First-principles data

formula	space group	system	theory	remark	ballistic conductance per width [G₀/nm]	ballistic conductance per cross-sectional area [×10¹⁵ S/m²]	ratio to the bulk's ballistic conductance per area	ratio to the bulk's conductivity (at the same constant relaxation time)
Mo1 P1	#187	free-standing (0001) slab, 3.02 nm thick,, 19 atomic layers, both faces Mo-terminated, 300 K, current along [1-100]	r2SCAN	not checked against measurements	22.6	0.580	0.977	0.687
N1 Zr1	#225	free-standing (100) slab, 0.69 nm thick,, 3 atomic layers, 300 K, current along [001]	PBEsol + non-self-consistent spin-orbit coupling on rescaled r²SCAN geometries	not checked against measurements	8.20	0.930	0.884	0.772